Simulation summary

## LaZnPS (R-3m, No. 166)
BEEF-vdW results
wavenumber of the lowest-lying optical phonon at the Brillouin zone centre (negative if imaginary): 43.92 cm^-1

## BeCdHgSe₃ (Cm, No. 8)
DFT-PBEsol results
wavenumber of the lowest-lying optical phonon at the Brillouin zone centre (negative if imaginary): 30.93 cm^-1

## HfZrPtCo (F-43m, No. 216)
DFT-HSE06 results
wavenumber of the lowest-lying optical phonon at the Brillouin zone centre (negative if imaginary): 94.47 cm^-1

## C2N2Se (Cmce), at 6 GPa
HSE06+D3(BJ) results
wavenumber of the lowest-lying optical phonon at the Brillouin zone centre (negative if imaginary): -26.11 cm^-1

## SrMg₂Hg₂ (I4/mmm, No. 139)
DFT-r2SCAN results
wavenumber of the lowest-lying optical phonon at the Brillouin zone centre (negative if imaginary): 49.48 cm^-1

## K₅AgO₂Po (P4/mmm, No. 123)
DFT-PBEsol results
wavenumber of the lowest-lying optical phonon at the Brillouin zone centre (negative if imaginary): 57.64 cm^-1
average high-frequency dielectric constant: 3.669
long-wavelength refractive index n∞ averaged over polarisation directions: 1.915

## Sr₂UPbO₆ (Fm-3m, No. 225)
SevenNet-l3i5 (machine-learned potential) results
wavenumber of the lowest-lying optical phonon at the Brillouin zone centre (negative if imaginary): -209.1 cm^-1

## SrOs₂O₆ (P6₃/mcm, No. 193)
N12 results
wavenumber of the lowest-lying optical phonon at the Brillouin zone centre (negative if imaginary): 42.48 cm^-1